{"compound": "α-SnO", "system": "N(O)-V(O) associate", "method": "DFT (r2SCAN)", "transition level above valence band (+1/-1) [eV]": 0.29}